We ran PET-OMat-S (machine-learned potential) on ZrMn2Zn3 [P4/mmm] (-3% biaxial strain in the (001) plane) and found that its volume is 15.2 Å³ per atom.